Formula	Case	Functional	Effective coordination number of Zr	Mean interatomic distance from Zr to its bonded neighbors [Å]	Effective coordination number of O	Mean interatomic distance from O to its bonded neighbors [Å]
noncentrosymmetric orthorhombic Pca2₁ polymorph of ZrO2	lattice-matched to the polar phase's (001) plane under 0% biaxial strain, in its own preferred orientation by energy	r2SCAN+rVV10	6.8	2.147	3.4	2.145